DFT results

- ZrMoS4 (P-6m2), neutral Zr-on-Mo antisite (Zr_Mo), 24-atom host supercell: optB88-vdW (remark: doubtful: the average over energy may be far from the value at the Fermi level itself, and can even change the other way) D(E) averaged from about 0.4 eV below to about 0.4 eV above EF 0.385 states/eV per atom
- TaSnSi8C10 (Pm): rev-vdW-DF2 D(E) averaged from about 0.4 eV below to about 0.4 eV above EF 0.146 states/eV per atom
- In2GaTe3 (P-3m1), neutral interstitial N atom (N_i), 24-atom host supercell: DFT (PBE) D(E) averaged from about 0.4 eV below to about 0.4 eV above EF 0.423 states/eV per atom
- ZrMo3Te8 (Pm), P replacing Te (P_Te) (site 3 of 8), substitution level 1/16: r2SCAN+D3(BJ) D(E) averaged from about 0.4 eV below to about 0.4 eV above EF 0.503 states/eV per atom
- SnSi2Ge3 (P3m1): DFT (r2SCAN) D(E) averaged from about 0.4 eV below to about 0.4 eV above EF 0.057 states/eV per atom
- TaW2MoSe8 (P3m1), Bi replacing W (Bi_W) (site 2 of 2), 25% Bi substitution: PBE+D3(BJ) D(E) averaged from about 0.4 eV below to about 0.4 eV above EF 0.283 states/eV per atom
- NbVC (P3m1), neutral interstitial B atom (B_i), 27-atom host supercell: DFT (PBEsol) D(E) averaged from about 0.4 eV below to about 0.4 eV above EF 0.525 states/eV per atom
- VWCrN3 (P3m1), C replacing N (C_N) (next to 3 Cr and 3 W), 8.33% C substitution: optB88-vdW D(E) averaged from about 0.4 eV below to about 0.4 eV above EF 0.628 states/eV per atom
- SrSi2 (I41/amd): DFT-LDA D(E) averaged from about 0.4 eV below to about 0.4 eV above EF 0.284 states/eV per atom
- BeNi (P4/mmm), biaxially strained by -0.8% in the (001) plane: DFT (PBEsol) (remark: doubtful) D(E) averaged from about 0.4 eV below to about 0.4 eV above EF 0.377 states/eV per atom
- Cd4Se3S (Pm-3m): LDA (VWN) D(E) averaged from about 0.4 eV below to about 0.4 eV above EF 0.180 states/eV per atom
- C14 Be2V (P63/mmc): DFT (PBEsol) (remark: doubtful) D(E) averaged from about 0.4 eV below to about 0.4 eV above EF 0.691 states/eV per atom